crystal, symmetry, case, functional, result, measured
2H-niobium(IV) selenide, -, +4.5% biaxial strain parallel to (0001), HSE06+D3(BJ), calculated band gap Eg 0.00 eV, "unstrained NbSe2 (2H, P63/mmc): band gap 0 eV (a metal, no gap)"
tetragonal HfTiSi, P4/nmm, "[110] axis strained by +2.4%, remaining dimensions unchanged", MACE-MPA-0 (machine-learned potential), strain energy 8.677 meV/atom; uniaxial tensile stress (negative in compression) 6.573 GPa, -